{"formula": "Ga0.75Sc0.25N (wurtzite), In content 8.33% of cation sites", "case": "stress-free, one quasi-random Ga32Sc12In4N48 cell", "xc": "GGA-PBEsol", "remark": "not checked against measurements", "longitudinal bulk acoustic wave velocity along the c axis, open circuit [km s⁻¹]": 6.95}